DFT results

1. BaPtTe [I41md]: DFT-HSE06 elastic stiffness c44 21.02 GPa, VRH Poisson's ratio 0.317, polycrystalline longitudinal elastic wave velocity vl 3.385 km/s, aggregate shear-wave velocity VS 1.752 km/s, elastic Debye temperature θD 190.2 K
2. cubic ZrAuCuZn intermetallic [No. 216]: DFT-HSE06 elastic stiffness c44 54.17 GPa, VRH Poisson's ratio 0.384, polycrystalline longitudinal elastic wave velocity vl 4.123 km/s, aggregate shear-wave velocity VS 1.791 km/s, elastic Debye temperature θD 236.6 K
3. LiGeP [R3m]: PET-OMat-S (machine-learned potential) elastic stiffness c44 24.11 GPa, VRH Poisson's ratio 0.141, polycrystalline longitudinal elastic wave velocity vl 4.908 km/s, aggregate shear-wave velocity VS 3.174 km/s, elastic Debye temperature θD 390.2 K
4. Ba4CaTe5 [R-3m]: PET-OMat-S (machine-learned potential) elastic stiffness c44 23.14 GPa, VRH Poisson's ratio 0.260, polycrystalline longitudinal elastic wave velocity vl 3.268 km/s, aggregate shear-wave velocity VS 1.861 km/s, elastic Debye temperature θD 177.2 K
5. tetragonal cesium magnesium arsenide CsMgAs [No. 129]: PET-OMAD-S (machine-learned potential) elastic stiffness c44 12.02 GPa, VRH Poisson's ratio 0.214, polycrystalline longitudinal elastic wave velocity vl 3.152 km/s, aggregate shear-wave velocity VS 1.901 km/s, elastic Debye temperature θD 201.5 K
6. MnCo2Sn4 [R-3m]: MACE-MPA-0 (machine-learned potential) elastic stiffness c44 26.60 GPa, VRH Poisson's ratio 0.406, polycrystalline longitudinal elastic wave velocity vl 3.361 km/s, aggregate shear-wave velocity VS 1.334 km/s, elastic Debye temperature θD 171.2 K
7. tetragonal Al4NP2As [No. 115]: PET-MAD-S 1.6 (machine-learned potential) elastic stiffness c44 74.61 GPa, VRH Poisson's ratio 0.241, empirical Vickers hardness estimate 8.933 GPa, polycrystalline longitudinal elastic wave velocity vl 7.609 km/s, aggregate shear-wave velocity VS 4.445 km/s, elastic Debye temperature θD 560.6 K
8. tetragonal AuNi2In intermetallic [No. 119]: PET-OMat-S (machine-learned potential) elastic stiffness c44 34.98 GPa, VRH Poisson's ratio 0.406